DFT results

Calculations on the reaction Si-N + H2O → Si-OH + H-N of one molecule with one Si-N bond in Si44N62H26 model of a-SiN:H with 20% hydrogen content (at a typical 1.8 Å bond making Si–N–Si angles of 113° and 140°, target Si bonded to 4 N, leaving N to 3 Si) with transition-state theory on r²SCAN+rVV10 (remark: not checked against measurements; the glass is a bond-switching model; may be several orders of magnitude too high; the attacked bond doesn't fully break; includes a lasting rearrangement of the glass; no tunnelling or back reaction) yield a log10 of the reaction rate per bond in s⁻¹ at 25 °C, in equilibrium with the gas at 1 bar of -26.8.
With r²SCAN-D4/SMD//B3LYP-D4, we obtain for Ge–Ge bond cleavage by water in the Ge cluster model GeF3-GeH3 in the aqueous phase (neat H₂O, associative path, 3 added explicit H₂O) (remark: this method missed its lab check; ωB97M-V's barriers for Ge and SiGe are far above those from measured etch rates) a Gibbs free energy of activation ΔG‡ at 25 °C for the greatest climb from the reactants or any previously reached minimum of 165.2 kJ/mol and a decadic logarithm of the Eyring–Polanyi rate per bond in s⁻¹ at 25 °C in neat water of -16.1.
With HSE06-D3(BJ)//r²SCAN+rVV10, we obtain for the reaction Cu(acac)* + Cl* + Hacac(g) → Cu(acac)2* + HCl(g) at a top Cu atom (originally bonded to 4 Cl) on CuCl2 surface with (001) orientation (1.67 nm² surface cell) (remark: not checked against measurements; a lower magnetic state may exist; a state is an ion pair, not a neutral adsorbed molecule; a state may be metastable; an electron also moves, which the equation doesn't show; its electronic state is in doubt) an energy of reaction for ligand uptake of 1.40 eV.
Calculations on Mo substituting for Nb at a (11-20)-oriented 180° domain wall in R3c LiNbO3 (Y wall, q = +1, defect at rhombohedral fractional coordinates (0.5, 0.5, 0.5) of the non-polar parent, wall area per defect 82 Å²) with HSE06 on r²SCAN+rVV10 geometries (remark: not checked against measurements; uncorrected for its images' field, which can attract the wall) yield a binding energy between defect and domain wall, E_b > 0 for attraction of 0.030 eV and a magnitude of ΔE between the domains on either side of the wall of 0.002 eV.
With optB88-vdW//r²SCAN+rVV10, we obtain for bis(ethylcyclopentadienyl)ruthenium adsorbed on a full inhibitor layer of hexafluoroacetylacetone (enol) (bound by Hhfac → C5HO2F6* + ½ H2; 2.8 per nm²), less one molecule per cell, on bare TiN(100) surface (1.78 nm² supercell) (remark: not checked against measurements; its electronic state is in doubt) an adsorption energy for molecular (undissociated) adsorption, negative if favourable of -0.84 eV.
Calculations on the reaction O-H* + AlCl3 → O-AlCl2* + HCl (first ligand exchange) on Ge(100)-(2×1) with each dimer carrying OH on one atom and H on the other, OH always on the same side of the row (1.28 nm² surface cell) with rev-vdW-DF2//r²SCAN+rVV10 (remark: r2SCAN+rVV10 missed its lab check on barriers) yield an E_a from the adsorbed state of 0.85 eV, a relative energy of the transition state (zero = separated reactants) of -1.34 eV, a reverse reaction barrier measured from an intermediate of 0.19 eV and an overall kinetic barrier for reaction and desorption (largest cumulative climb between any state and a later one) of 1.06 eV.
With r²SCAN+rVV10//rev-vdW-DF2, we obtain for the reaction SiH3Cl* → SiH2Cl* + H* on Co/Si-terminated CoSi2(110) (remark: not checked against measurements) a surface reaction energy ΔE, each adsorbate in its own cell of -1.23 eV.
With PBEsol + defect scattering theory, we obtain for Ti on Si's site in WSi2 [I4/mmm] (remark: not checked against measurements; only the initial slope, as a whole at.% may add far less) a Tr(Δρ_0)/(3c) (c → 0) of 13.3 μΩ cm per at.%.
With a collision-limit estimate on ωB97M(2)//PBE0-D3(BJ), we obtain for the gas-phase reaction AlCl2(OiPr) → AlCl2 + OiPr (remark: not checked against measurements) a log10 of an upper bound on the high-pressure rate constant in s⁻¹ at 200 °C of -33.2, a log10 of an upper bound on the high-pressure rate constant in s⁻¹ at 300 °C of -24.0 and a log10 of an upper bound on the high-pressure rate constant in s⁻¹ at 400 °C of -17.5.
Calculations on the gas-phase dissociative electron attachment e⁻ + Nb(NtBu)Cl → NbCl + NtBu⁻ with r²SCAN-D4//ωB97X-D3(BJ) (remark: not checked against measurements) yield a 0 K thermochemical threshold energy of 5.02 eV.
With transition-state theory on HSE06-D3(BJ)//r²SCAN+rVV10, we obtain for the reaction O-H* + SiH3(NSi2H6) → O-SiH2(NSi2H6)* + H2 on methyl-terminated amorphous SiO2 with residual OH (2.8 Si-CH3 and 1.4 OH per nm²), a model of SiOCH (in-plane cell area 1.45 nm², pressure of the gas 10 Pa) (remark: r2SCAN+rVV10 missed its lab check on sticking probabilities; one patch of a glass that a learned potential made; the slab may have a lower form; with estimated vibrations) a lg(k/s⁻¹) for the reaction starting from the adsorbed state, 250 °C of -1.2.
With r²SCAN, we obtain for wz-GaN:Ca,Ta with 33.3% Ca and 16.7% Ta as percentages of all cation sites (zero external stress, single Ga24Ca16Ta8N48 SQS cell, concerted ferroelectric switching via layered hexagonal geometry) (remark: not checked against measurements) a ferroelectric switching barrier of 123.4 meV per formula unit, an energy of the switched state referenced to the as-built state, dopants staying on the same sites of -13.8 meV per formula unit and a half of the polarisation reversal 2P_s along the c-axis of 108.1 μC cm⁻².
Calculations on single hydrogen atom at an oxygen vacancy site in amorphous In-Ga-Zn oxide, cation ratio In:Ga:Zn = 10:1:1 with r²SCAN (remark: a learned potential made the glass; not checked against measurements; the RPA puts such levels lower in energy; leaves out sites that trap nothing; some of its traps are shallow in r2SCAN, and may ionise in a larger cell) yield a site-to-site standard deviation of the +1/-1 thermodynamic transition level of 0.33 eV and a std. dev. of ε(+1/-1) across sites, each charge state taken after any hop to lower energy of 0.29 eV.
Calculations on gaseous MoCl4⁻ (quartet, anion of: molybdenum tetrachloride) with ωB97X-D3(BJ) yield an E_ZPE of 0.111 eV, an ω_min (harmonic) of 42 1/cm and a highest normal-mode frequency (harmonic) of 388 1/cm.
Calculations on dicarbonyl(cyclopentadienyl)cobalt adsorbed on bare Ru(0001) slab (1.01 nm² supercell) with r²SCAN+rVV10 yield an adsorption energy for molecular (undissociated) adsorption, negative if favourable of -3.85 eV.
Calculations on a Zn atom (with a share of the trapped electrons; neighbours O at 2.00, 2.03 and 2.24 Å; nearest metal Zn at 2.64 Å; 1.71 Å from the defect) at an O vacancy (charge 0; the missing O was bonded to 1 In and 3 Zn; nearest metals Zn at 1.5 Å, Zn at 1.7 Å, Zn at 1.7 Å, Zn at 2.7 Å and In at 3.0 Å) in amorphous In-Zn-O with In:Zn = 1:1 with r²SCAN (remark: a learned potential made the glass; it may ionize in a larger cell; includes a lasting rearrangement of the glass) yield a sphere-projected s population difference for the same atom (defective minus defect-free) of 0.06.
Calculations on the elementary step MoBr4* → MoBr3* + Br* on N-covered Mo(110) with 8.0 preadsorbed N atoms per nm² (surface cell area 1.12 nm²) with optB88-vdW//rev-vdW-DF2 (remark: the same calculation in rev-vdW-DF2 missed its lab check on clean surfaces' barriers; the saddle has no imaginary mode on a rigid slab; the layer rearranges into a higher form than its reference, and a lower one may exist) yield a saddle-point energy with respect to the gaseous reactant of -2.89 eV.
With r²SCAN with semicore states, we obtain for an In atom (bonded to 5 O at 2.11 to 2.24 Å) (the lower in coupling of 2 such) in a-InGaZnO (In:Ga:Zn = 2:1:1) (defect-free, melt-quenched sample 2) (remark: such values missed their lab check, which had only other elements; a learned potential made the glass) a C_Q (e²qQ/h) of ¹¹⁵In of -188 MHz.
Calculations on one Hf atom on free-standing monolayer 1H-MoS2 with two neighbouring empty S columns (at the transition state for passing through) with r²SCAN+rVV10 yield a sheet deformation energy of 2.78 eV.
With RPBE on r²SCAN+rVV10 geometries, we obtain for Nb (single atom) / free-standing pristine hexagonal SiO2 bilayer (remark: the same calculation in r2SCAN+rVV10 missed its lab check) a depth of the deepest binding site below the free-atom energy (positive if bound) of 0.74 eV and a penetration transition-state energy vs. free atom of 1.12 eV.
With HSE06 ΔSCF on r²SCAN+rVV10 geometries, we obtain for an N atom (bonded to 2 C and Si, and to Zn of the surface) of intact adsorbed SiH3(NMe2) on bare, unpassivated amorphous InGaZnO4 (θ = 0.86 nm⁻²) (remark: its lab check passed, but had no case like this; one small patch, and a learned potential made the glass; at best metastable, as a reacted form is lower) a N 1s BE (vs. E_vac of the adsorbate-free surface, one-point calibration to experiment) of 404.61 eV.
With rev-vdW-DF2, we obtain for SiH* on NiSi(010) (Ni/Si termination, cell with b < a < c) a d_min(Si–Ni), adsorbate Si to surface Ni of 2.30 Å, a shortest bond from adsorbate Si to surface Si of 2.40 Å and a Si–H bond length in the adsorbate of 1.50 Å.
Calculations on the reaction AlCl2* + CoCl2* → AlCl3* + CoCl* on Al/Co-terminated CoAl(110) with optB88-vdW//rev-vdW-DF2 (remark: this method puts whole depositions too far uphill; the program warned about an electronic state) yield a surface reaction energy ΔE, each adsorbate in its own cell of -0.25 eV.
Calculations on the gas-phase dissociative ionization e⁻ + Mo(C2H4) → Mo⁺ + C2H4 + 2 e⁻ with PBE0-D3(BJ)//ωB97X-D3(BJ) (remark: not checked against measurements) yield a 0 K thermochemical threshold energy of 8.08 eV.